Calculated properties

With ωB97M-V/C-PCM//B3LYP-D4, we obtain for the aqueous cleavage of the Ga-O bond of Ga(OH)2(H2O)-OZn(OH)(H2O)2 (a cluster model of an oxide of In, Ga, Zn or Sn, such as IGZO or ITO) by F⁻ (3 additional explicit waters, etchant concentration 1 mol/L, via initial coordination of the entering group to the metal) (remark: this method missed its lab check; includes the metal's uptake of water; the metal may hold too few waters; forms with a further bridge, which can be much lower, were left out) a Gibbs free energy of association of the separated reactants into the reactant complex at 25 °C of -3.3 kJ/mol, a first transition-state free energy referenced to the reactants at infinite separation (gallium–fluorine bond formation, 25 °C) of 13.6 kJ/mol, a Gibbs free energy of the intermediate (bond intact, new non-water ligand on the metal) relative to the separated reactants at 25 °C of -11.3 kJ/mol, a ΔG of TS2 vs. separated reactants (Ga–O cleavage, 25 °C) of 5.8 kJ/mol and a Gibbs free energy of the product complex relative to the separated reactants at 25 °C of 2.8 kJ/mol.

Calculations on the oxidation of the In–As bond in the InAs cluster model In(OH)2(H2O)-AsH2 by HO2⁻ in water (extra explicit H2O: 3, etchant: 1 mol/L, reaction type: multistep oxidation) with ωB97M-V/SMD//B3LYP-D4 (remark: this method missed its lab check; includes the metal's uptake of water; the metal may hold too few waters) yield a Gibbs free energy of association of the separated reactants into the reactant complex at 25 °C of -36.7 kJ/mol, a Gibbs energy of the intermediate relative to the separated reactants (with the bond whole and no new group other than water on the metal after the oxidant has split, 25 °C) of -283.7 kJ/mol, a ΔG of TS2 vs. separated reactants (In–As cleavage, 25 °C) of -269.2 kJ/mol and a Gibbs free energy of the product complex relative to the separated reactants at 25 °C of -305.1 kJ/mol.

With PBE0-D3(BJ)/SMD//B3LYP-D4, we obtain for the rupture of the Si–Br bond of the post-halogen-etch silicon model cluster Si(SiH3)3–Br by NH3(aq) (with 3 extra explicit water molecules and 1 M etchant, via an associative route) (remark: this method missed its lab check) a Gibbs free energy of association of the separated reactants into the reactant complex at 25 °C of 28.1 kJ/mol, a first transition-state free energy referenced to the reactants at infinite separation (silicon–nitrogen bond formation, 25 °C) of 47.5 kJ/mol, a ΔG(INT) vs. separated reactants (adduct, 25 °C) of -0.8 kJ/mol and a Gibbs free energy of the product complex relative to the separated reactants at 25 °C of 3.2 kJ/mol.

With LC-ωPBE-D3(BJ)/SMD//B3LYP-D4, we obtain for the aqueous cleavage of the Ti-N bond of Ti(NH2)3-NHTi(NH2)3 (a cluster model of a nitrogen-rich nitride of Ti) by HF with H3O⁺ (3 further explicit waters, etchant at 1 mol/L, its parts already together, a path on which the metal first binds the new group) (remark: this method missed its lab check; includes the metal's uptake of water; the metal may hold too few waters; forms with a further bridge, which can be much lower, were left out) a Gibbs free energy of association of the separated reactants into the reactant complex at 25 °C of -565.9 kJ/mol, a first transition-state free energy referenced to the reactants at infinite separation (titanium–fluorine bond formation, 25 °C) of -542.3 kJ/mol, a Gibbs free energy at 25 °C of intermediate Int1 (after the metal binds a new ligand other than water, before bond cleavage) referenced to the infinitely separated reactants of -612.5 kJ/mol, a free energy of the second transition state (2 hydrogen transfers) with respect to the isolated reactants at 25 °C of -495.4 kJ/mol, a relative Gibbs energy ΔG of INT2 (bond uncleaved, incoming non-water group bound to the metal, 25 °C, separated reactants as zero) of -537.8 kJ/mol and a Gibbs free energy of the product complex relative to the separated reactants at 25 °C of -647.7 kJ/mol.

With r²SCAN-D4/SMD//B3LYP-D4, we obtain for aqueous-phase rupture of the In–O linkage in In(OH)2(H2O)-OIn(OH)2(H2O), a cluster mimicking In2O3, by HF2⁻ in the presence of NH4⁺ (3 more waters included explicitly, 1 mol dm⁻³ etchant with its components already associated, metal first takes up the new ligand) (remark: this method missed its lab check; includes the metal's uptake of water; the metal may hold too few waters; forms with a further bridge, which can be much lower, were left out) a Gibbs free energy of association of the separated reactants into the reactant complex at 25 °C of -71.1 kJ/mol, a first transition-state free energy referenced to the reactants at infinite separation (indium–fluorine bond formation, 25 °C) of -67.4 kJ/mol, a Gibbs free energy of the intermediate (bond intact, new non-water ligand on the metal) relative to the separated reactants at 25 °C of -92.3 kJ/mol and a Gibbs free energy of the product complex relative to the separated reactants at 25 °C of -43.5 kJ/mol.

Calculations on the aqueous-phase scission of the Si-O linkage by HF with H3O⁺ in the Si(CH3)(OH)2-OSiH3 cluster representing a low-κ organosilicate dielectric (associative reaction path, 1 M etchant as a preformed complex, 3 added explicit waters) with ωB97M-V/SMD//B3LYP-D4 (remark: this method missed its lab check) yield a Gibbs free energy of association of the separated reactants into the reactant complex at 25 °C of 26.6 kJ/mol, a G(TS1) − ΣG(isolated reactants) at 25 °C (Si–F bond formation and 3 H transfers) of 62.9 kJ/mol, a Gibbs energy change from the separated reactants to the first intermediate (adduct) at 25 °C of 21.7 kJ/mol, a Gibbs free energy of the second transition state (H transfer) relative to the separated reactants at 25 °C of 49.2 kJ/mol, a free energy of intermediate 2 (an adduct) with respect to the isolated reactants at 25 °C of 45.9 kJ/mol and a Gibbs free energy of the product complex relative to the separated reactants at 25 °C of 5.7 kJ/mol.

With ωB97M-V/SMD//B3LYP-D4, we obtain for the aqueous cleavage of the Si-N bond of Si(NHSiH3)2(OH)-NHSiH3 (a cluster model of silicon nitride) by HCl (3 further explicit waters, etchant at 1 mol/L, its parts already together, associative path) (remark: this method missed its lab check) a Gibbs free energy of association of the separated reactants into the reactant complex at 25 °C of 3.6 kJ/mol, a first transition-state free energy referenced to the reactants at infinite separation (silicon–chlorine bond formation, 25 °C) of 37.7 kJ/mol, a ΔG(INT) vs. separated reactants (adduct, 25 °C) of 32.9 kJ/mol, a ΔG of TS2 vs. separated reactants (Si–N cleavage, 25 °C) of 42.3 kJ/mol and a Gibbs free energy of the product complex relative to the separated reactants at 25 °C of 15.6 kJ/mol.

Calculations on the aqueous cleavage of the Al-O bond of Al(OH)2(H2O)-OSi(OH)3 (a cluster model of a silicate of Al) by two HF (3 more waters included explicitly, 1 mol dm⁻³ etchant with its components already associated, metal first takes up the new ligand) with ωB97M-V/SMD//B3LYP-D4 (remark: this method missed its lab check; includes the metal's uptake of water; the metal may hold too few waters; forms with a further bridge, which can be much lower, were left out) yield a Gibbs free energy of association of the separated reactants into the reactant complex at 25 °C of -23.6 kJ/mol, a first transition-state free energy with respect to infinitely separated reactants (aluminum–fluorine bond formation and hydrogen transfer, 25 °C) of 0.7 kJ/mol, a Gibbs free energy at 25 °C of intermediate Int1 (after the metal binds a new ligand other than water, before bond cleavage) referenced to the infinitely separated reactants of -63.8 kJ/mol, a ΔG_TS2 relative to the free reactants (Al-F bond forming, T = 25 °C) of -34.7 kJ/mol, a relative Gibbs energy ΔG of INT2 (bond uncleaved, incoming non-water group bound to the metal, 25 °C, separated reactants as zero) of -98.2 kJ/mol and a Gibbs free energy of TS3 (2 H transfers) relative to the separated reactants at 25 °C of -54.0 kJ/mol.